Calculated properties

Compound & Space group & Case & Method & Lowest optical phonon frequency at Γ (imaginary shown as negative) [cm^-1] \\
\hline
C$_2$H$_{12}$F$_6$N$_6$Ti & #12 & at 8 GPa & HSE06+D3(BJ) & 66.02 \\